First-principles data

* clean C54 TiSi2(001) versus amorphous HfO2 with 6.7 OH groups per nm², initial uptake of MoO2Cl2 after the inhibitor 3-hexyne (100 Pa; a full layer wherever it stays), precursor partial pressure 10 Pa: transition-state theory on rev-vdW-DF2//r2SCAN+rVV10 (no better than guessing on published processes) (remark: this method missed its lab check on sticking probabilities; first steps on ideal surfaces, not a film's selectivity; one patch of a glass that a learned potential made; the slab has a lower form; this approach missed its lab check on selectivity; uptake on TiSi2(001) may be too high) log₁₀ of the uptake selectivity ratio, TiSi2(001) over HfO2, at 250 °C 0.0, log₁₀ of the uptake selectivity ratio, TiSi2(001) over HfO2, at 400 °C 0.1